Calculations on CrCdInF₆ (space group P312) with r²SCAN yield a minimum optical phonon frequency ω_min at the Γ point (imaginary modes negative) of 50.23 cm⁻¹.
With GGA-PBEsol, we obtain for Pd₂AuZn₃ (space group P4/mmm) (external pressure of 5 GPa) a minimum optical phonon frequency ω_min at the Γ point (imaginary modes negative) of 68.22 cm⁻¹.